{"compound": "the reaction Al(hfac)(CH3)* → Al(hfac)* + CH3* on Al/Cu-terminated θ-CuAl2(101)", "system": "hfac: hexafluoroacetylacetonate", "method": "rev-vdW-DF2", "Al-C distance in the transition state (breaking bond) [Å]": 2.70, "magnitude of the transition state's imaginary frequency (rigid slab) [cm-1]": 95, "net Bader charge on the adsorbate in the transition state [e]": -1.19, "zero-point correction to the forward barrier [eV]": -0.03}
{"compound": "the reaction Al(CH3)3* → Al(CH3)2* + CH3* on Al/Ni-terminated NiAl(110) precovered with 2.4 dmap per nm²", "system": "1.64 nm² cell, dmap: 1-dimethylamino-2-propoxide", "method": "rev-vdW-DF2", "remark": "the layer has a lower arrangement that the search missed; the saddle has no imaginary mode on a rigid slab", "Al-C distance in the transition state (breaking bond) [Å]": 2.90, "net Bader charge on the adsorbate in the transition state [e]": -0.16, "zero-point correction to the forward barrier [eV]": 0.02}
{"compound": "reaction Al(N(CH3)2)(C2H5)* → Al(N(CH3)2)* + C2H5* on Al-terminated D023-ZrAl3(110)", "method": "rev-vdW-DF2", "Al-C distance in the transition state (breaking bond) [Å]": 2.62, "magnitude of the transition state's imaginary frequency (rigid slab) [cm-1]": 70, "net Bader charge on the adsorbate in the transition state [e]": -1.06, "zero-point correction to the forward barrier [eV]": -0.05}
{"compound": "AlH(CH3)2* → AlH(CH3)* + CH3* on PF3-precovered (3.0 nm⁻²) Al/Rh-terminated RhAl(110)", "system": "cell cross-section 1.01 nm^2", "method": "rev-vdW-DF2", "remark": "the layer rearranges into a higher form than its reference, and a lower one may exist", "Al-C distance in the transition state (breaking bond) [Å]": 2.64, "magnitude of the transition state's imaginary frequency (rigid slab) [cm-1]": 101, "net Bader charge on the adsorbate in the transition state [e]": 0.28, "zero-point correction to the forward barrier [eV]": -0.01}